First-principles data

Q: What does r²SCAN give for La2Au3ZnGe4 [No. 115]?
A: The resistivity times mean free path along worst axis is 38.8 ×10⁻¹⁶ Ω m².

Q: What does r²SCAN give for MnTiN2 [Pnma]?
A: The nearest neighbours (Ti–N) is 1.97 Å and the nearest neighbours (Mn–N) is 2.06 Å.

Task: estimate the r2SCAN+rVV10 result for C15H22O [No. 4].
Answer: mean electron effective mass 26.00 m_e

Q: What does r²SCAN give for Na5Pu3O12 [No. 189]?
A: The states at Fermi level with spin-orbit coupling is 0.26 per eV per atom.

Task: estimate the r²SCAN result for Sr4MgGa2 [No. 166].
Answer: interband ε2 (0.5 eV) 53, interband ε2 (0.75 eV) 30, interband ε2 (1 eV) 18, interband ε2 (1.25 eV) 14, interband ε2 (1.5 eV) 18 and interband ε2 (2 eV) 14

Task: estimate the r²SCAN result for ZrCo2Ni4 [I4/mmm].
Answer: shear modulus 77.7 GPa, Young's modulus 206 GPa, Poisson ratio 0.32, density 8.69 g/cm³, hydrostatic bulk modulus 195 GPa and universal anisotropy index 0.36

Task: estimate the r²SCAN result for ScHfZr [No. 107].
Answer: electrons per atom (filled shells, Sc 3d) 1.8, band centre from the Fermi level (filled shells, Sc 3d) -0.98 eV, electrons per atom (filled shells, Hf 5d) 3.1, band centre from the Fermi level (filled shells, Hf 5d) -1.42 eV, electrons per atom (filled shells, Zr 4d) 3.2 and band centre from the Fermi level (filled shells, Zr 4d) -1.36 eV

Task: estimate the r²SCAN result for TlInF4 [No. 15].
Answer: electron density of states mass 0.57 m_e, effective density of conduction states at 300 K 1.1e+19 per cm³, distance to the next conduction band 1.95 eV, hole mass 2.0 m_e, hole density of states mass 2.2 m_e and effective density of valence states at 300 K 8.3e+19 per cm³